DFT results

the ZrMoN2 (11-20) surface in P-6m2 (7.3-Å-thick slab) was studied in PBEsol, where its surface formation energy equals 2.3 J/m^2.